Calculations on InCu4Fe3 in Pmmm with MACE-MPA-0 (machine-learned potential) yield a Voigt–Reuss–Hill shear modulus of 39.91 GPa and an E_Hill of 108.3 GPa.
With GFN1-xTB (tight binding), we obtain for CuAu-ordered GaInP2 in P-4m2 a Voigt–Reuss–Hill shear modulus of 32.26 GPa, an E_Hill of 84.23 GPa, an elastic stiffness coefficient c11 of 120.7 GPa, an elastic stiffness coefficient c12 of 38.39 GPa, an elastic stiffness coefficient c13 of 57.21 GPa and an elastic stiffness coefficient c33 of 102.8 GPa.
Calculations on AuCs2SbCl6 in P4/mmm with PET-MAD-S 1.6 (machine-learned potential) yield a Voigt–Reuss–Hill shear modulus of 10.01 GPa, an E_Hill of 26.25 GPa, an elastic stiffness coefficient c11 of 62.14 GPa, an elastic stiffness coefficient c12 of 20.33 GPa, an elastic stiffness coefficient c13 of 11.40 GPa and an elastic stiffness coefficient c33 of 23.77 GPa.
Calculations on wurtzite SiGe in P63mc with GFN1-xTB (tight binding) yield a Voigt–Reuss–Hill shear modulus of 38.04 GPa, an E_Hill of 97.74 GPa, an elastic stiffness coefficient c11 of 133.0 GPa, an elastic stiffness coefficient c12 of 52.36 GPa, an elastic stiffness coefficient c13 of 39.82 GPa and an elastic stiffness coefficient c33 of 150.7 GPa.
Calculations on Mg4Si3GeN8 in P1 with SevenNet-0+D3(BJ) (machine-learned potential) yield a Voigt–Reuss–Hill shear modulus of 88.67 GPa, an E_Hill of 227.5 GPa, a Poisson's ratio from the Hill-averaged bulk and shear moduli of 0.283, a polycrystalline longitudinal sound velocity of 9.150 km/s, a polycrystalline transverse sound velocity of 5.036 km/s and a θ_D^el of 754.4 K.
With PET-OMAD-S (machine-learned potential), we obtain for YGaN2 in P4/mmm (at 3 GPa) a Voigt–Reuss–Hill shear modulus of 120.6 GPa, an E_Hill of 295.7 GPa, an elastic stiffness coefficient c11 of 358.3 GPa, an elastic stiffness coefficient c12 of 81.85 GPa, an elastic stiffness coefficient c13 of 97.32 GPa and an elastic stiffness coefficient c33 of 349.1 GPa.
Calculations on Rb2SeBr6 in Fm-3m (using the K2SeBr6 cell parameters) with PET-OMAD-S (machine-learned potential) yield a Voigt–Reuss–Hill shear modulus of 8.39 GPa, an E_Hill of 21.56 GPa, an elastic stiffness coefficient c11 of 24.28 GPa, an elastic stiffness coefficient c12 of 12.88 GPa, an elastic stiffness coefficient c44 of 10.87 GPa and a Poisson's ratio from the Hill-averaged bulk and shear moduli of 0.285.
With DFT-PBE, we obtain for Cu2MgSe2 in P-4m2 (remark: doubtful) a Voigt–Reuss–Hill shear modulus of 20.22 GPa, an E_Hill of 54.37 GPa, an elastic stiffness coefficient c11 of 91.58 GPa, an elastic stiffness coefficient c12 of 42.27 GPa, an elastic stiffness coefficient c13 of 46.93 GPa and an elastic stiffness coefficient c33 of 71.16 GPa.
With MACE-MPA-0 (machine-learned potential), we obtain for Sn2GeSiO8 in Cmm2 a Voigt–Reuss–Hill shear modulus of 115.8 GPa, an E_Hill of 291.1 GPa, a Poisson's ratio from the Hill-averaged bulk and shear moduli of 0.257, a polycrystalline longitudinal sound velocity of 7.634 km/s, a polycrystalline transverse sound velocity of 4.367 km/s and a θ_D^el of 657.1 K.
With MACE-MPA-0 (machine-learned potential), we obtain for AlScO3 in R32 a Voigt–Reuss–Hill shear modulus of 97.54 GPa, an E_Hill of 249.9 GPa, an elastic stiffness coefficient c11 of 350.8 GPa, an elastic stiffness coefficient c12 of 144.8 GPa, an elastic stiffness coefficient c13 of 108.7 GPa and an elastic stiffness coefficient c33 of 297.8 GPa. In the lab, AlScO3 (perovskite, Pnma) shows a shear modulus of 140 GPa (isotropic aggregate).
With PET-MAD-S 1.6 (machine-learned potential), we obtain for TaSiC2 in P63mc a Voigt–Reuss–Hill shear modulus of 109.8 GPa, an E_Hill of 280.1 GPa, an elastic stiffness coefficient c11 of 367.8 GPa, an elastic stiffness coefficient c12 of 91.89 GPa, an elastic stiffness coefficient c13 of 131.0 GPa and an elastic stiffness coefficient c33 of 438.4 GPa.
Calculations on Nb4TaCN4 in P-6m2 with PET-OMAD-S (machine-learned potential) yield a Voigt–Reuss–Hill shear modulus of 178.6 GPa, an E_Hill of 445.4 GPa, an elastic stiffness coefficient c11 of 508.3 GPa, an elastic stiffness coefficient c12 of 168.1 GPa, an elastic stiffness coefficient c13 of 157.6 GPa and an elastic stiffness coefficient c33 of 671.5 GPa.